Calculated properties

MACE-MPA-0 (machine-learned potential) run on trigonal PtCuAl (P-3m1, No. 164), (11-20)-oriented surface, 4.2 Å film finished: surface energy = 1.21 J/m2
MACE-MPA-0 (machine-learned potential) run on tetragonal Rh3CuGa4 (I4/mmm, No. 139), (100)-oriented surface, 8.0 Å film finished: surface energy = 0.90 J/m2
MACE-MPA-0 (machine-learned potential) run on tetragonal HfRhPtIn (I-4m2, No. 119), (100)-oriented surface, 8.4 Å film finished: surface energy = 1.36 J/m2
HSE06 run on tetragonal ScNi2P2 (I4/mmm, No. 139), (100)-oriented surface, 3.7 Å film (remark: doubtful: it includes the strain energy of another functional's geometry) finished: surface energy = 1.66 J/m2